Calculated properties

With PBE, we obtain for Ag$_{2}$BaSiTe$_{4}$ in I$\bar{4}$2m a mass density of 5.62 g/cm³, an energy above the lowest-energy combination of other phases of 4 meV per atom and a cohesive energy (E$_{coh}$) of 3.17 eV per atom.
With r²SCAN, we obtain for the cesium mercury antimonide CsHg$_{4}$Sb$_{3}$ in P4/mmm a shear modulus of elasticity of 14 GPa and a Young modulus of 37 GPa.
Calculations on the (1 1 0) surface of ScTiNi$_{2}$ intermetallic in Fm$\bar{3}$m (spin-restricted) with r²SCAN yield a work function of 3.7 eV.
With r²SCAN, we obtain for the barium calcium aluminum silicide Ba$_{2}$CaAl$_{3}$Si$_{3}$ in P6$_{3}$/mcm a mass density of 3.38 g/cm³, a cohesive energy (E$_{coh}$) of 3.87 eV per atom and a N(E$_{F}$) of 0.48 per eV per atom.
Calculations on the sodium lithium niobium oxide NaLi$_{2}$NbO$_{4}$ in I$\bar{4}$2m with r²SCAN yield a net magnetic moment μ of 0.0 μB per atom.
Calculations on the mercury tungsten chloride HgW$_{2}$Cl$_{6}$ in Fm$\bar{3}$m with r²SCAN+rVV10 yield a mass density of 5.69 g/cm³, an energy above the lowest-energy combination of other phases of 417 meV per atom and a cohesive energy (E$_{coh}$) of 3.36 eV per atom.
With PBE, we obtain for the magnesium niobium nitride Mg$_{2}$NbN$_{3}$ in C2/c an atomic volume of 11 Å³/atom.
With r²SCAN, we obtain for the lithium titanium oxide Li$_{2}$Ti$_{3}$O$_{6}$ in C2/m a ΔE$_{f}$ of -3.0 eV per atom.
Calculations on Cu2MoSe4 in P-42m with r²SCAN+rVV10 yield an atomic volume of 24 Å³/atom.
With r²SCAN+U, we obtain for MnV2O7 in P-1 a maximum local magnetic moment of 2.52 μ_B, a μ_0M_s of 0.00 T and a magnetic energy difference ΔE = E$_{other}$ − E$_{FM}$ (lowest-energy other order) of -3 meV per magnetic atom.
Calculations on the zirconium nickel phosphide Zr$_{4}$NiP in P4/mcc with r²SCAN yield a ΔE$_{f}$ of -0.7 eV per atom.
With r²SCAN0, we obtain for CsClO$_{3}$ in R3m a theoretical minimum direct energy gap of 8.23 eV, a mass density of 3.71 g/cm³ and an energy above the lowest-energy combination of other phases of 152 meV per atom. In the lab, it shows a density of 3.57 g/cm³.